Al3AsInPSb2 [Pmm2] / HSE06 (remark: doubtful: it includes the strain energy of another functional's geometry) / E_mix (ref. InAl3As2Sb2 and InAl3P2Sb2, both Pmm2) -0.970 meV atom⁻¹